First-principles data

asymmetric 27.8° grain boundary (2 -8 7)/(-10 4 1) (Σ13) in bcc Mo by RPBE (remark: not checked against measurements) => interfacial energy of the grain boundary 1.94 J/m^2
Σ3 (110) twist grain boundary in fcc Cu by RPBE (remark: the same calculation in r2SCAN missed its lab check; a lower structure may exist) => specific grain boundary energy 0.648 J/m^2
fcc Rh Σ3 [1-10] ATGB with (771)/(113) planes by r2SCAN meta-GGA (remark: this method missed its lab check) => interfacial energy of the grain boundary 0.816 J/m^2, excess volume per area, ΔV/A 0.18 angstrom
Σ79 (11 1 6)[11-2] symmetric tilt grain boundary in bcc W by DFT (PBEsol) (remark: the same calculation in r2SCAN missed its lab check) => specific grain boundary energy 2.910 J/m^2
Σ67 (337)[1-10] symmetrical tilt boundary in face-centered cubic iridium by DFT (PBEsol) (remark: the same calculation in r2SCAN missed its lab check) => specific grain boundary energy 1.526 J/m^2
Σ41 (540)[001] symmetric tilt grain boundary in fcc Al by r2SCAN meta-GGA (remark: this method missed its lab check) => interfacial energy of the grain boundary 0.469 J/m^2, excess volume per area, ΔV/A 0.29 angstrom